Computed values

| Crystal | Symmetry | Functional | Maximum site-projected spin moment [Bohr magnetons] |
|---|---|---|---|
| AgCr$_2$Ga$_3$O$_8$ | Pmna | PBE+U | 3.040 |